First-principles data

| Formula | Symmetry | System | Theory | Lattice thermal conductivity κL of an individual 100 nm crystallite along the a axis [W/(m·K)] | Lattice thermal conductivity along the b axis within a single 100 nm grain [W/(m·K)] | Single-grain lattice thermal conductivity κl (c axis, 100 nm grain) [W/(m·K)] |
|---|---|---|---|---|---|---|
| BiIn2IrO8 | Cmmm | at 600 K | r2SCAN meta-GGA | 5.1 | 3.4 | 6.5 |